Simulation summary

- 0.25 ML O(fcc)/Ir(111)-(2×2), C atom (in C4F5; bonded to 2 F and C, and to Ir of the surface) of reacted hexafluorobutadiene (split into F (on Ir) and C4F5 (on Ir and O)), θ = 0.98 nm⁻²: RPBE ΔSCF on r²SCAN+rVV10 geometries (remark: not checked against measurements; other products may be lower) C 1s binding energy shift with respect to C bound to 2 F and another C in gaseous C$_4$F$_6$ (adsorbate-free surface's work function added) -2.96 eV
- Mo(110)-(2×1) with 0.5 ML of O in threefold hollow sites, C atom (bonded to O and Ru) of intact adsorbed tricarbonyl(1,3-cyclohexadiene)ruthenium, θ = 0.89 nm⁻²: r²SCAN ΔSCF on r²SCAN+rVV10 geometries (remark: not checked against measurements; at best metastable, as a reacted form is lower) core-level C 1s binding-energy shift (relative to C bonded to O and Ru in gaseous Ru(chd)(CO)3, after adding the adsorbate-free surface's work function) -1.52 eV, initial-state part of the C 1s shift (relative to C bonded to O and Ru in gaseous Ru(chd)(CO)3, after adding the adsorbate-free surface's work function) 1.01 eV, final-state (screening) part of the C 1s shift (relative to C bonded to O and Ru in gaseous Ru(chd)(CO)3, after adding the adsorbate-free surface's work function) -2.53 eV